r2SCAN+rVV10 run on adsorbate-free Rh(111), surface Rh atom (bonded to 9 Rh, and to Zn of the adsorbate; level with the adsorbate-free surface's top heavy atom; one of 3 alike) beside reacted ZnEt2 (split into C2H5Zn (on Rh) and C2H5 (on Rh)), surface concentration Γ = 1.01 nm⁻² (remark: other products may be lower) finished: shortest Rh–Rh bond length = 2.65 angstrom, upper end of the Rh–Rh bond-length range = 2.72 angstrom, d(Rh–Zn_ads) = 2.57 angstrom